First-principles data

TASK run on an O dangling bond (backed by three Hf) near the interface of amorphous HfO2 on monolayer WS2, 1.9 Å into the amorphous HfO2 from interface 1 (remark: one site in one model; shallow levels aren't counted) finished: stable charge across the gap of monolayer WS2 = -1 e